Simulation summary

formula & case & method & max. PKA displacement (E_PKA = 42.8 eV) [angstrom] & max. PKA displacement (E_PKA = 51.4 eV) [angstrom] & max. PKA displacement (E_PKA = 61.6 eV) [angstrom] & max. PKA displacement (E_PKA = 67.5 eV) [angstrom] & max. PKA displacement (E_PKA = 74 eV) [angstrom] \\
\hline
Se2W & Se PKA, 2H polytype, bonded to 3 W, 150-atom supercell at 0 K, r2SCAN+rVV10 lattice, recoil along [0.7 0.3 -1 0.48], 31° off a bond direction, passing 0.9 Å from the Se atom 4.6 Å ahead & r2SCAN molecular dynamics & 2.92 & 5.04 & 5.71 & 6.03 & 6.14 \\